We ran PBEsol on the (11-20) ordered Cd0.8Hg0.2Te surface in No. 160 (4.6-Å-thick slab) and found that its electron affinity is 3.48 eV.
When the (100) AgCuS surface in No. 63 (5.8-Å-thick slab) is calculated with LDA, the electron affinity is 4.03 eV.
We ran PBE on a (001)-oriented surface of ferruccite (BF4Na) (6.9-Å-thick slab) and found that its electron affinity is 1.73 eV.
We ran PBE on the (001) surface of Hg3O2Cl2 in P21/c (12.8 Å film) (remark: doubtful: the cells may differ in a second way, such as a distortion that only some of them made, so their differences needn't come from the stated change) and found that its electron affinity is 6.00 eV.
When the (010) α-AlHO2 surface (7.1-Å-thick slab) is calculated with HSE06@PBE, the electron affinity is 2.21 eV.
When the (11-20) In3P2Sb surface in No. 156 (6.6-Å-thick slab) is calculated with PBE, the electron affinity is 4.39 eV.
When a sheet of Hf3ZrS8 in P2/m (1 layer) is calculated with HSE06@PBE, the electron affinity is 4.82 eV.
When the (10-10) surface of wurtzite MgTe in P63mc (11.9 Å film) is calculated with HSE06@PBE, the electron affinity is 3.07 eV.